Calculated properties

Calculations on ScInSiGeO7 (No. 5) (ordering with C2 symmetry, 0% of pairs unlike) with DFT (r2SCAN) yield an E − E(P1 ordering) of 0.177 meV atom⁻¹.